r²SCAN gives ordered Hf0.25Zr0.75 in P63/mmc a mean atomic volume of 23.2 Å^3/atom.
r2SCAN+rVV10 gives La5SbS4 in I4/mmm a DOS at the Fermi level (SOC included) of 0.47 per eV per atom.